Computed values

We ran SevenNet-0 (machine-learned potential) on Ni5PdPtMn (Pmmm, #47) (remark: without LO-TO splitting) and found that its highest optical phonon frequency at Γ is 260 cm^-1.
We ran PET-OMat-S (machine-learned potential) on Cu4Mg2S3Te3 (P3m1, #156) (remark: without LO-TO splitting) and found that its highest optical phonon frequency at Γ is 363 cm^-1.
When TaAuO4 (P2/c, #13) is calculated with SevenNet-0 (machine-learned potential) (remark: without LO-TO splitting), the highest optical phonon frequency at Γ is 797 cm^-1.
When Cu2SSe (P-6m2, #187) is calculated with MACE-MPA-0 (machine-learned potential) (remark: without LO-TO splitting), the highest optical phonon frequency at Γ is 194 cm^-1.
We ran r²SCAN on In4Sb3P (P-43m) (remark: without LO-TO splitting) and found that its highest optical phonon frequency at Γ is 275 cm^-1.
We ran GGA-PBEsol on GaIn5As5Sb (P3m1, #156) (remark: without LO-TO splitting) and found that its highest optical phonon frequency at Γ is 241 cm^-1.
We ran vdW-DF on Ga2NP (P3m1, #156) (remark: without LO-TO splitting) and found that its highest optical phonon frequency at Γ is 517 cm^-1.
We ran PET-OMat-S (machine-learned potential) on TiZr (Pm-3m, #221) (at 5 GPa) (remark: without LO-TO splitting) and found that its highest optical phonon frequency at Γ is 218 cm^-1.